r2SCAN with semicore states run on amorphous InGaZnO4, Zn atom (bonded to 5 O at 1.93 to 2.22 Å), defect-free, quenched sample 8 (remark: such values missed their lab check; a learned potential made the glass) finished: C_Q(⁶⁷Zn) = -24.8 MHz